Task: estimate the AMSET without the carriers' screening of phonons (r2SCAN's bands fitted to HSE06's, with spin-orbit coupling) result for tetragonal AgZn2AlTe4 (space group I-42m).
Answer: μ_h (AMSET, 900 K) 22 cm²/Vs, AMSET-calculated p-type power factor maximized over carrier concentration at 900 K 17.9 μW/(cm K²), AMSET thermopower at 900 K for 10¹⁹ cm⁻³ hole doping 427 μV K⁻¹, maximum p-type thermoelectric figure of merit at 900 K (assumed κ_L) 0.95, second-best-axis μ_p at 900 K computed with AMSET 21 cm²/Vs and polar optical phonon scattering rate of holes in the pure crystal at 900 K 121.6 per ps

As measured, Sn (β, I41/amd) has a work function of 4.5 eV (outgassed surface, photoelectric threshold).
Q: What does r²SCAN give for the beta-Sn (101) surface (space group I4_1/amd)?
A: The E_vac − E_F is 4.20 eV.

Task: estimate the rev-vdW-DF2 result for orthorhombic InAsS (space group Pnma).
Answer: density 4.92 g/cc and signed distance to the hull of all other phases (positive above) 37 meV/atom

Task: estimate the Boltzmann equation in r2SCAN+rVV10 result for tetragonal Cd2GeTe4 (space group I-4).
Answer: ratio of coherence conductivity κ_c to total lattice thermal conductivity κ_L at 300 K (BTE with the r2SCAN functional) 1.56 %, highest-to-lowest directional ratio of lattice thermal conductivity κ_l at 300 K obtained by solving the BTE with r2SCAN force constants 1.82, lattice thermal conductivity along the least conductive direction at 300 K (BTE, r2SCAN) 1.73 W/mK, mean relative phonon linewidth at 300 K (BTE, r2SCAN) 1.24 % and average κ_lat (r2SCAN+vdW, 300 K) 2.68 W/mK

Task: estimate the r2SCAN+rVV10, with independent particles result for tetragonal Sc2Mg2Co (space group I4/mmm).
Answer: Im(ñ) of the film at 248 nm 2.24 and thin-film refractive index (n) at λ = 248 nm 1.05

Q: What does Boltzmann equation in r2SCAN+U give for Fe2(SeO4)3 (space group P21/c)?
A: The κ_C/(κ_P + κ_C) at T = 300 K (r2SCAN+U phonon BTE) is 45.00 % and the r2SCAN+U average phonon linewidth-to-frequency ratio at 300 K is 3.6 %.

Task: estimate the r²SCAN result for Ga2GeTe (space group I-42d).
Answer: bulk modulus 53 GPa

Task: estimate the r²SCAN result for Nd2CoS (space group R-3m).
Answer: mean atomic volume 24.4 Å³ per atom

Q: What does r2SCAN+rVV10 give for tetragonal SO2F2 (space group P4_12_12)?
A: The formation energy is -1.67 eV per atom.

Task: estimate the r2SCAN+rVV10 result for the rhombohedral PtAu2Sn4 (10-17) surface (space group R-3m).
Answer: E_vac − E_F 4.38 eV

Task: estimate the r²SCAN result for trigonal K2Mg2Si2O7 (space group P-31m).
Answer: κ_L along the highest-κ direction at 300 K (r2SCAN, BTE) 8.91 W/mK

Task: estimate the r²SCAN result for tetragonal Sc3Ir2 (space group I4/mmm).
Answer: elastic shear modulus 54 GPa and E-modulus 138 GPa

Task: estimate the r²SCAN result for Nb2Te4O13 (space group Pc).
Answer: net spin moment 0.00 μB per atom

Task: estimate the r²SCAN result for tetragonal Ce2NiRu3Si4 (space group P-4m2) (remark: the magnetic order is undecided).
Answer: largest local moment 0.78 Bohr magnetons, magnetization 0.14 T, absolute spin polarisation at the Fermi level 17 % and energy of the lowest non-ferromagnetic order relative to the ferromagnetic state 0.0 meV per magnetic atom

Task: estimate the perturbation theory (r2SCAN) result for monoclinic Cs2TeSe3 (space group P2_1/c).
Answer: ε_∞ used in AMSET 4.1

Q: What does r2SCAN+D4 give for Hg3F2 (space group Fdd2)?
A: The net spin moment is 0.00 μB per atom.

Q: What does r²SCAN give for Ti2TaSn (space group Cmcm)?
A: The mean atomic volume is 17.9 Å³ per atom.

Task: estimate the r²SCAN result for the trigonal Fe7Co2 (11-20) surface (space group P-3m1).
Answer: E_vac − E_F 4.90 eV

Q: What does HSE06, with r2SCAN's spin-orbit correction give for orthorhombic LaAuO3 (space group Pbcm)?
A: The theoretical bandgap of the photodiode absorber is 3.45 eV.

Q: What does r2SCAN+rVV10 give for NaAlPH (space group P63mc)?
A: The mean atomic volume is 17.1 Å³ per atom.

As measured, Ga2Te3 (sphalerite, F-43m) has a band gap of 1.35 eV (298 K).
Q: What does r2SCANh give for monoclinic Ga2Te3 (space group Cc)?
A: The theoretical band-gap energy is 1.44 eV.

Task: estimate the r2SCAN+rVV10 result for orthorhombic BaMnSe2 (space group Pnma).
Answer: theoretical band-gap energy 2.02 eV

Task: estimate the HSEsol result for Ag5SbS4 (space group Cc).
Answer: formation energy -0.17 eV per atom

Task: estimate the r²SCAN result for tetragonal TbSnTe (space group P4/nmm) (remark: 4f moments left out).
Answer: net spin moment 0.00 μB per atom